DFT results

r²SCAN+U gives Cu1 O6 V2 (C2/c) a theoretical minimum direct band gap of 2.38 eV.